Computed values

W5Ti3 [Pm] by DFT (PBEsol) → formation energy 0.0 eV/atom
Au2V [I4/mmm] by RPA@PBEsol (remark: not the ground state; doubtful: it includes the strain energy of another functional's geometry) → formation energy -0.1 eV/atom
Al2GaP3 [C222] by DFT (PBEsol) → formation energy -0.5 eV/atom
SnBe2GeAs4 [I-4] by PET-OMat-S (machine-learned potential) → formation energy -0.2 eV/atom
SrAg2Te2 [I4/mmm] by PET-OMAD-S+D3(BJ) (machine-learned potential) → formation energy -0.7 eV/atom
Zr2Ge [P4/nmm] by HSE06 hybrid DFT → formation energy -0.7 eV/atom
Sn3MgO4 [Amm2] by rVV10 → formation energy -1.7 eV/atom
Be2CdSTe2 [C222] by rSCAN (remark: doubtful: it includes the strain energy of another functional's geometry) → formation energy -0.3 eV/atom
Sn2CuIrMg4 [P-6m2] by optB88-vdW (remark: doubtful: it includes the strain energy of another functional's geometry) → formation energy -0.2 eV/atom
ZnPd2Zr [I4/mmm] by AM05 → formation energy -0.7 eV/atom
ordered SrSe0.75Te0.25 [I4/mmm] by optB88-vdW (remark: doubtful: it includes the strain energy of another functional's geometry) → formation energy -2.1 eV/atom
BaMg2Cu2 [I4/mmm] by MS2 (remark: doubtful: it includes the strain energy of another functional's geometry) → formation energy 0.0 eV/atom
Ca2O2BrCl [C2/m] by HSE06+D3(BJ) → formation energy -2.3 eV/atom
BeZn2S3 [Imm2] by TM (remark: doubtful: the cell isn't fully relaxed) → formation energy -0.9 eV/atom
Sr2AgCuSe4 [C2/m] by MACE-MPA-0 (machine-learned potential) → formation energy -1.0 eV/atom
HfTe2S [P21/m] by r2SCAN+D3(BJ) → formation energy -0.9 eV/atom
CoAuK2O4 [Pm] by r2SCAN meta-GGA → formation energy -1.2 eV/atom
CsYMgSe3 [Cmcm] by DFT (PBEsol) → formation energy -1.6 eV/atom
Ga2Zn5S8 [I-4m2] by r2SCAN meta-GGA → formation energy -0.9 eV/atom
Ge3Si2C3 [Fmm2] by r2SCAN+rVV10 (remark: doubtful: it includes the strain energy of another functional's geometry) → formation energy 0.3 eV/atom
NiTaGe [P-62m] by DFT-LDA → formation energy -0.4 eV/atom
IrBa2H5 [I4mm] by DFT (PBEsol) → formation energy -0.6 eV/atom
NbLaSr2O6 [R-3] by r2SCAN+D3(BJ) → formation energy -3.3 eV/atom
Sn2Cs2Br5I [Amm2] by DFT (PBEsol) → formation energy -1.3 eV/atom